First-principles data

Calculations on monoclinic ZrLi$_{2}$O$_{3}$ with DFT-PBEsol yield a mean atomic volume of 10.0 Å^3/atom.